Simulation summary

Formula & Symmetry & System & Method & Result \\
\hline
orthorhombic CN$_{6}$O & #62 & pressure: 4 GPa & r2SCAN+D3(BJ) & maximum first-shell bond length around nitrogen 1.391 Å; change in cell volume -16.94 % \\
orthorhombic Al$_{2}$B$_{3}$N$_{5}$ & #44 & pressure: 3 GPa & r²SCAN & maximum first-shell bond length around nitrogen 1.659 Å; change in cell volume -0.999 % \\
orthorhombic Al$_{2}$B$_{2}$InN$_{5}$ & #44 & +3% uniaxial deformation along [001] & HSE & maximum first-shell bond length around nitrogen 2.118 Å; average transverse strain -0.857 % \\